Computed values

[LDA] Be2Cd2Zn3S7 (Cm), neutral S vacancy (next to 1 Be, 1 Cd and 2 Zn), 42-atom cell, from the pure elements (remark: doubtful: it includes the strain energy of another functional's geometry): defect formation energy = 3.85 eV
[HISS] Ta2IrGa3 (P63/mmc) (remark: doubtful: the average over energy may be far from the value at the Fermi level itself, and can even change the other way): density of states within about 0.4 eV of the Fermi level = 0.394 states/eV per atom
[HSE06] BiZn2Y5 (I4/mcm), neutral Zn vacancy, calculated in a cell of 32 atoms: density of states within about 0.4 eV of the Fermi level = 0.658 states/eV per atom
[PBEsol] Ag6YMg (C2/m), Ag-site Pb (next to 8 Ag, 3 Mg and 1 Y), with 4.17% lead: density of states within about 0.4 eV of the Fermi level = 0.363 states/eV per atom